{"formula": "Ba2O6PdRh", "sg": "C2/m", "xc": "HSE06", "theoretical band-gap energy [eV]": 0.74}
{"formula": "Ca5N6Si2", "sg": "C2/m", "xc": "r2SCAN", "average QTAIM charge of Ca [e]": 1.47, "average QTAIM charge of Si [e]": 3.07, "average QTAIM charge of N [e]": -2.25}
{"formula": "C8H8HoNO9", "sg": "P-1", "xc": "r²SCAN+rVV10", "electron occupation of the 2p subshell per nitrogen atom": 3.4, "nitrogen 2p band centre (filled states only, valence band top at zero) [eV]": -6.91, "electron occupation of the 1s subshell per hydrogen atom": 0.5, "hydrogen 1s band centre (filled states only, valence band top at zero) [eV]": -6.89, "electron occupation of the 5d subshell per holmium atom": 1.2, "holmium 5d band centre (filled states only, valence band top at zero) [eV]": -4.48}
{"formula": "Co(H2PO4)2·2H2O", "sg": "P21/c", "xc": "r²SCAN+U+rVV10", "C44 [GPa]": 34.8, "C55 [GPa]": 26.3, "C66 [GPa]": 27.0, "C15 [GPa]": -12.7, "C25 [GPa]": -6.4, "C35 [GPa]": -19.5}